DFT results

Q: What does DFT (PBEsol) give for Ag2Cu in Fmmm?
A: The lattice parameter along the a axis is 4.013 Å, the unit-cell edge length b is 4.030 Å, the lattice constant c is 33.16 Å, the volumetric mass density is 10.38 g/cm^3, the mean nearest-neighbour (NN) spacing is 2.672 Å and the minimum distance between any two atoms is 2.447 Å.

Q: What does DFT (r2SCAN) give for orthorhombic Ga₃PtRh₁₁La₆As₉ in C222, no. 21?
A: The lattice parameter along the a axis is 6.063 Å, the unit-cell edge length b is 18.05 Å and the lattice constant c is 10.18 Å.